LiMgYAg in Pmm2, 4 + 4 superlattice
functional: PET-OMAD-S (machine-learned potential)
V/N: 21 Å^3/atom

CoNiSi in Pnma
functional: MS1
remark: doubtful: it includes the strain energy of another functional's geometry
E_f: -0.4 eV per atom

Ni2BiSb in Amm2
functional: r2SCAN meta-GGA
electronic density of states near the Fermi level (within about 0.4 eV): 0.557 states/eV per atom

Au4AgIn in Cmmm
functional: HSE12s
V/N: 18 Å^3/atom

CoNiPdInSb in Pmc21, 2 + 2 superlattice
functional: GAM
remark: doubtful
maximum spin magnetic moment on a single atom: 0.755 Bohr magnetons

RhAl2Cu2 in P4/m, 1 + 1 superlattice
functional: MS2
calculated bandgap: 0.0 eV

BaHI in P4/nmm
functional: r2SCAN meta-GGA
hole conductivity effective mass (directional harmonic mean): 0.722 m0

ZrNbGa in P4/nmm
functional: PBEsol+SOC
electronic density of states near the Fermi level (within about 0.4 eV): 0.830 states/eV per atom

Mg2Cd4S4TeSe in Cm
functional: DFT (PBEsol)
E_f: -0.8 eV per atom

ZrCr2Se in Cmcm
functional: r2SCAN meta-GGA
remark: not the ground state; doubtful
E_f: 0.0 eV per atom

NbNi2 in Immm
functional: r2SCAN meta-GGA
mass per unit volume: 9.089 g/cm^3
⟨dNN⟩: 2.568 Å
unit-cell edge length a: 2.756 Å
lattice parameter b: 3.538 Å
c-axis length: 7.881 Å
average nearest-neighbor distance around Ni (CN = 12): 2.627 Å

indium(I) chloride in Fm-3m
functional: HISS
hole conductivity effective mass (directional harmonic mean): 0.342 m0

PdCuTe2Se2 in P2, 2 + 2 superlattice
functional: r2SCAN meta-GGA
electronic density of states near the Fermi level (within about 0.4 eV): 0.496 states/eV per atom

ZrSnGe2O8 in Cmmm, 1 + 1 superlattice
functional: rigid-ion Morse (force field)
V/N: 11 Å^3/atom

BaGaSb in P3m1
functional: GLLB-SC
electron effective mass: 0.25 m0

CrWB8 in Pmn21, 2 + 2 superlattice
functional: r²SCAN+rVV10
electronic density of states near the Fermi level (within about 0.4 eV): 0.111 states/eV per atom